DFT results

## (101) facet of SiO2 in the α-cristobalite phase capped with 4.9 OCH3 per nm², C atom (in CH3AlCl; bonded to 3 H and Al) of reacted AlMe2Cl (split into CH3AlCl (on O) and C2H6 (with CH3 from the slab, with no bond to the surface)), coverage 0.61 per nm²
PBEsol ΔSCF on r2SCAN+rVV10 geometries results
remark: its lab check passed, but had no case like this; other products may be lower
EB(C 1s) (adsorbate-free surface E_vac = 0, calibrated to one experimental line): 288.09 eV